First-principles data

crystal & space group & system & theory & result \\
\hline
SnGeTe2 & Pmn21 & - & rev-vdW-DF2 & maximum first-shell Ge–neighbour separation r$_{max}$ 2.837 Å \\
copper germanium telluride & Imm2, #44 & +1% biaxial strain in the (100) plane & PBEsol & maximum first-shell Ge–neighbour separation r$_{max}$ 2.707 Å; out-of-plane strain normal to (100) -0.951 % \\
Sn2GeSi3N8 & Pm & -3% biaxial strain in the (001) plane & PBEsol & maximum first-shell Ge–neighbour separation r$_{max}$ 1.843 Å; out-of-plane strain normal to (001) 2.284 % \\
ordered Sn$_{0.5}$Ge$_{0.25}$Si$_{0.25}$ & Pmm2, #25 & - & PBE & maximum first-shell Ge–neighbour separation r$_{max}$ 2.677 Å \\
orthorhombic germanium(II) sulfide & - & +1% uniaxial strain along [010] & rev-vdW-DF2 & maximum first-shell Ge–neighbour separation r$_{max}$ 2.477 Å; average strain perpendicular to the loading direction -0.455 % \\
Ge4Si & Imma & -2% biaxial strain in the (010) plane & PBEsol & maximum first-shell Ge–neighbour separation r$_{max}$ 2.438 Å; out-of-plane strain normal to (010) 1.023 % \\
Sn2Ge2SSe3 & Pm & +3% biaxial strain in the (001) plane & r2SCAN+rVV10 & maximum first-shell Ge–neighbour separation r$_{max}$ 2.612 Å; out-of-plane strain normal to (001) -1.942 % \\
GeSi$_5$ & Imm2, #44 & - & r²SCAN & maximum first-shell Ge–neighbour separation r$_{max}$ 2.403 Å \\
Si5C4Ge & Cm & +1.6% biaxial strain in the (001) plane & PBEsol & maximum first-shell Ge–neighbour separation r$_{max}$ 2.303 Å; out-of-plane strain normal to (001) -0.982 % \\
Pt2Pd2GeSi3 & Pm & -2.4% biaxial strain in the (001) plane & PBEsol & maximum first-shell Ge–neighbour separation r$_{max}$ 2.801 Å; out-of-plane strain normal to (001) 2.860 % \\
ordered Si$_{0.5}$Ge$_{0.5}$ & P1, #1 & at 10 GPa & PBE & maximum first-shell Ge–neighbour separation r$_{max}$ 2.449 Å; volumetric change -10.79 % \\
PtNiGe2 & Pmn21 & +3% uniaxial strain along [001] & PBE & maximum first-shell Ge–neighbour separation r$_{max}$ 2.704 Å; average strain perpendicular to the loading direction -0.914 % \\
ordered Si$_{2.5}$Ge$_{0.5}$N$_4$ & Pm, #6 & -1.6% biaxial strain in the (100) plane & PBEsol & maximum first-shell Ge–neighbour separation r$_{max}$ 1.830 Å; out-of-plane strain normal to (100) 1.215 % \\
GeSi3O8 & C2/m & +1% biaxial strain in the (100) plane & PBEsol & maximum first-shell Ge–neighbour separation r$_{max}$ 1.901 Å; out-of-plane strain normal to (100) -0.942 % \\
C54 titanium digermanide & - & -0.75% biaxial strain in the (001) plane & r²SCAN & maximum first-shell Ge–neighbour separation r$_{max}$ 2.886 Å; out-of-plane strain normal to (001) 0.353 % \\
TiCr2Ge6 & C222 & -1.5% biaxial strain in the (001) plane & PBE & maximum first-shell Ge–neighbour separation r$_{max}$ 2.750 Å; out-of-plane strain normal to (001) 0.670 % \\
ordered Li$_2$CdSn$_{0.5}$Ge$_{0.5}$S$_4$ & Pm, #6 & at 1 GPa & r²SCAN & maximum first-shell Ge–neighbour separation r$_{max}$ 2.225 Å; volumetric change -2.307 % \\
SnGeSi4O12 & C2 & -0.8% biaxial strain in the (001) plane & PBEsol & maximum first-shell Ge–neighbour separation r$_{max}$ 1.741 Å; out-of-plane strain normal to (001) 0.303 % \\
Si$_2$GeP$_4$ & P2$_1$/m, #11 & +1.5% uniaxial strain along [001] & r²SCAN & maximum first-shell Ge–neighbour separation r$_{max}$ 2.345 Å; average strain perpendicular to the loading direction -0.548 % \\
Sn$_2$Fe$_5$HfGe$_2$ & Cm, #8 & +1% biaxial strain in the (100) plane & PBE & maximum first-shell Ge–neighbour separation r$_{max}$ 3.091 Å; out-of-plane strain normal to (100) -0.647 % \\
ordered Sn$_{0.75}$Ge$_{0.25}$O & Cm, #8 & at 3 GPa & rVV10 & maximum first-shell Ge–neighbour separation r$_{max}$ 1.968 Å; volumetric change -8.133 % \\
GeSi$_2$N$_4$ & Cc, #9 & +1% biaxial strain in the (001) plane & PBEsol & maximum first-shell Ge–neighbour separation r$_{max}$ 1.867 Å; out-of-plane strain normal to (001) -0.626 % \\
ordered Ge$_{0.1875}$Si$_{0.8125}$ & Cm, #8 & -0.8% biaxial strain in the (001) plane & PBE & maximum first-shell Ge–neighbour separation r$_{max}$ 2.465 Å; out-of-plane strain normal to (001) 0.485 % \\
CoLi$_2$GeO$_4$ & P2/m, #10 & +1% uniaxial strain along [010] & PBEsol & maximum first-shell Ge–neighbour separation r$_{max}$ 1.967 Å; average strain perpendicular to the loading direction -0.238 % \\
Ge$_2$N$_2$O & Imm2, #44 & +3% uniaxial strain along [010] & PBE & maximum first-shell Ge–neighbour separation r$_{max}$ 1.871 Å; average strain perpendicular to the loading direction -0.597 % \\
W3GeSi5 & Imm2 & - & PBE & maximum first-shell Ge–neighbour separation r$_{max}$ 2.689 Å \\
ordered NiGe$_{0.5}$Si$_{0.5}$ & Pmc2$_1$, #26 & - & PBEsol & maximum first-shell Ge–neighbour separation r$_{max}$ 2.415 Å \\
ordered GeS$_{0.5}$Se$_{1.5}$ & C2, #5 & +0.8% uniaxial strain along [001] & PBE & maximum first-shell Ge–neighbour separation r$_{max}$ 2.402 Å; average strain perpendicular to the loading direction -0.120 % \\
KGe3P3 & Pmc21 & +2.4% biaxial strain in the (001) plane & LDA & maximum first-shell Ge–neighbour separation r$_{max}$ 2.518 Å; out-of-plane strain normal to (001) -2.151 % \\
SnGeSi2O8 & C2 & +2.4% biaxial strain in the (001) plane & PBEsol & maximum first-shell Ge–neighbour separation r$_{max}$ 1.742 Å; out-of-plane strain normal to (001) -0.547 % \\
Ge$_3$Cl$_8$ & P2$_1$/c, #14 & -0.8% uniaxial strain along [010] & rev-vdW-DF2 & maximum first-shell Ge–neighbour separation r$_{max}$ 2.483 Å; average strain perpendicular to the loading direction 0.177 % \\
Co$_2$Pt$_4$Ge$_3$ & Amm2, #38 & -1% biaxial strain in the (001) plane & PBE & maximum first-shell Ge–neighbour separation r$_{max}$ 2.854 Å; out-of-plane strain normal to (001) 1.499 % \\